Formula, Symmetry, Case, Method, Result, lab value
tetragonal LiTa3Os4, #139, -, r²SCAN, shear modulus G 145 GPa; modulus of elasticity in tension 370 GPa, -
monoclinic Ba3FeSi2O8 (010), #12, -, r²SCAN, valence band maximum below the vacuum level 3.55 eV, -
Ti3CrC4, R-3m, -, r²SCAN, E(lowest non-FM order) − E(FM) -9 meV per magnetic atom, -
rhombohedral ZnIn2S4, R3m, -, HSE, theoretical band-gap energy 1.10 eV, "band gap 2.86 eV (300 K, direct, allowed, optical)"
rhombohedral Li6CuAl2 (10-11), #166, -, r²SCAN, E_surf 0.79 J m⁻², -
Pd6In2B, Fm-3m, (110) surface, r²SCAN, vacuum work function 4.38 eV, -
monoclinic KBa8Cu8P8, #10, -, HSE, theoretical band-gap energy 0.00 eV, -
tetragonal VPt8, #139, -, r²SCAN, cell volume per atom 15.0 A^3/atom, -
monoclinic Pb2Mn3O8 (100), #12, -, r2SCAN+U+rVV10, E_surf 0.27 J m⁻², -
trigonal TeSe2, #164, -, r2SCAN+D4, mass per unit volume 5.71 g/cm3; E_hull (compound itself excluded from the hull) 18 meV per atom, -
trigonal Zr15WN16 (10-10), #164, -, the study of adsorption in HSE06 (starting from r2SCAN's structures), N adsorption energy (HSE06) -1.41 eV, -
trigonal CoMnTe2 (02-21), #164, -, r²SCAN, E_surf 0.46 J m⁻², -
AgAu2TaTe4, P3m1, -, r2SCAN+rVV10, cell volume per atom 25.2 A^3/atom, -
tetragonal Ti4Os5Ge (130), #83, -, r²SCAN, vacuum work function 4.76 eV, -
YZrRe2Os2, P3m1, -, r²SCAN, shear modulus G 60 GPa; modulus of elasticity in tension 165 GPa, -
tetragonal NaWO3, #127, -, r²SCAN, mass per unit volume 7.36 g/cm3; E_hull (compound itself excluded from the hull) 1 meV per atom; cohesive energy of the solid 5.81 eV atom⁻¹; N(E_F) 0.20 per eV per atom, -
orthorhombic Fe5CoGa2, #55, -, r²SCAN, max. atomic moment 2.72 μ_B; magnetic polarization J 1.72 T; absolute DOS spin polarization at E_F 1 %; E(lowest non-FM order) − E(FM) 135 meV per magnetic atom, -
tetragonal CoGaAl2, #136, -, r2SCAN+rVV10, net magnetization 0.00 μ_B/atom, -
orthorhombic YHf2Re6 (130), #63, -, r²SCAN, E_surf 2.70 J m⁻², -
orthorhombic MoPd2, #71, -, r²SCAN, cell volume per atom 14.8 A^3/atom, -
Ca5Sn2, Cccm, -, r²SCAN, theoretical band-gap energy 0.00 eV, -
orthorhombic TiNbFe2CoSi, #36, -, r²SCAN, average formation energy E_f for a vacancy set 2.39 eV, -
CsZnI3, Cmc21, -, r2SCAN+rVV10, cell volume per atom 41.7 A^3/atom, -
trigonal BiRu2O6, #162, -, r2SCAN+rVV10, theoretical band-gap energy 0.19 eV, -